## Ti2Cd2B3 in P-3m1
r²SCAN+rVV10, Reuss's bound at 300 K results
Reuss bulk modulus at 300 K by r2SCAN: 125.5 GPa

## GdSI in Pmmn
r²SCAN+rVV10, Reuss's bound at 300 K results
Reuss bulk modulus at 300 K by r2SCAN: 11.7 GPa

## AlRuReSi2 in I4mm
r²SCAN, Reuss's bound at 300 K results
Reuss bulk modulus at 300 K by r2SCAN: 224.7 GPa